Calculated properties

crystal; symmetry; case; method; remark; result
Cd4TeSe3; I-42m; -; a search for surface states (r2SCAN+rVV10); may differ on a face or cut of like energy; "computed part of the gap that surface states fill 0.03 eV; computed reach of filled surface states into the gap 0.03 eV; computed reach of empty surface states into the gap 0.00 eV"
ilmenite sodium bismuthate; R-3; (0001) slab; r2SCAN+rVV10; -; surface energy 0.45 J/m²
chalcopyrite MgSnAs2; -; -; DFT (r2SCAN); -; "shear modulus 25 GPa; Young's modulus 65 GPa"
Zn8NiSc15O32; C2/m; -; hybrid DFT (HSE06); the magnetic order is undecided; net moment 0.02 μB per atom